MS1 run on Au4PdYb (space group F-43m) (remark: doubtful) finished: electronic density of states near the Fermi level (within about 0.2 eV) = 0.213 states/eV per atom